DFT results

Sn3HfS7Se (#160), point defect Vac(S)× (site 2 of 3), 24-atom cell by r²SCAN+D3(BJ)+SOC → theoretical width of the largest electronic gap close to E_F 0.565 eV, theoretical gap between the highest occupied and lowest unoccupied levels 0.565 eV
1T-PtS2 (P-3m1), V substituting for Pt, 16.7% V by r²SCAN+D3(BJ) → a 3.534 Å, ⟨d_NN⟩ (dopant site, 6-fold coordination) 2.402 Å, change in average atomic volume -1.225 %
alpha-quartz silicon(IV) oxide(0001) surface, 5.5 Å film by PBEsol → surface energy per unit area 2.39 J m-2 [expt.: SiO2 (quartz, P3121): mean surface energy 0.78 J/m² (powder)]
Ga2In3PAs4 (#8), point defect Ga(As)× (site 2 of 4), 30-atom cell, from the pure elements by PET-OMat-S (machine-learned potential) → formation energy E_f 1.77 eV
Ga3InZn4Mg2O12 (#6) by PBEsol → V/N 11.6 Å^3/atom
Mo2HfTaC2N2 (C2/m) by optPBE-vdW (remark: doubtful: it includes the strain energy of another functional's geometry) → formation energy from the elements -0.64 eV/atom
CuPtCo(100) surface (#107), 10.6 Å film by r2SCAN → electron work function 4.64 eV
Ga2AgAu7Sb2 (#139), point defect Vac(Sb)×, 24-atom cell, from the pure elements by OFR2 (remark: doubtful: it includes the strain energy of another functional's geometry) → formation energy E_f 0.81 eV